Calculated properties

| Crystal | Symmetry | Functional | Theoretical energy gap [eV] |
|---|---|---|---|
| K₆B₂AsP₃ | P1 | HSE06 hybrid DFT | 2.31 |
| MgBeSi₂P₄ | I-4 | DFT-LDA | 1.11 |
| HIrS₂ | P3m1 | r2SCAN meta-GGA | 1.72 |
| NaAg₂BiCl₆ | R3 | DFT (PBEsol) | 2.59 |